At the r²SCAN+rVV10 level, the band of the antisymmetric C-H stretch of CH3 bonded to Si (6 modes per cell) at the reacting site before the step O-SiMe3* + SiH2Cl2 → O-SiH2Cl* + SiMe3Cl (earlier: SiMe3(NMe2) binds at O-H and loses NMe2 as HNMe2) on hydroxylated α-cristobalite SiO2(101) (single silanols, 4.9 OH/nm²) (in-plane cell area of 1.6 nm²) (remark: not checked against measurements) shows an infrared intensity per cell for polarization perpendicular to the surface of 17 km/mol.
According to r²SCAN+rVV10, the band of the bend of NH bonded to two Si (the higher in wavenumber of 2 such; one mode per cell) at the reacting site before the step N-H* + Ru(EtCp)(dmpd) → N-Ru(EtCp)* + Hdmpd (dmpd = 2,4-dimethylpentadienyl) on β-Si3N4(0001) with surface densities of 6.0 nm⁻² for NH2 and 6.0 nm⁻² for NH (in-plane cell area of 1.5 nm²) (remark: not checked against measurements) has an infrared intensity per cell for polarization perpendicular to the surface of 9.4 km/mol.
At the r²SCAN+rVV10 level, the band of the symmetric N-H stretch of NH2 bonded to Si (4 modes per cell) at the reacting site before the step N-H* + MoO2Cl2 → N-MoO2Cl* + HCl on silicon (100)-(2×1) surface with one NH2 group and one hydrogen atom per dimer and the groups lined up on one side of the row (in-plane cell area of 1.2 nm²) (remark: not checked against measurements) shows an infrared intensity per cell for polarization perpendicular to the surface of 14 km/mol.
According to PBEsol, the band of the bend of OH bonded to two Zn (the lower in wavenumber of 2 such; one mode per cell) at the reacting site after the step O-H* + Si(OEt)4 → O-Si(OEt)3* + EtOH on amorphous InGaZnO4 surface with 6.9 OH groups per nm² (in-plane cell area of 1.2 nm²) (remark: not checked against measurements; one small patch, and a learned potential made the glass; the product may have lower forms; rough, from few k-points) has an in-plane IR intensity per cell (x + y) of 31 km/mol.
According to PBEsol, the band of the symmetric Ru-Si stretch of Si bonded to three Ru (one mode per cell) at the reacting site after the step SiH2Cl* → SiH2* + Cl* (earlier: SiH2Cl2 dissociates at its bond to Cl) on bare (0001)-oriented Ru (in-plane cell area of 1.0 nm²) (remark: not checked against measurements; two H had left the Si atom beforehand, which the equation doesn't show; the product may have lower forms) has an infrared intensity per cell for polarization perpendicular to the surface of 0.1 km/mol.
At the PBEsol level, the band of the O-H stretch of OH bonded to Hf (one mode per cell) at the reacting site before the step O-H* + RuCp2 → O-Ru(C5H5)* + CpH on hydroxylated monoclinic HfO2(-111), with 2.3 terminal OH and 2.3 bridging OH per nm² (1.3 nm² cell) (remark: not checked against measurements; rough, from few k-points) shows an in-plane IR intensity per cell (x + y) of 8.7 km/mol.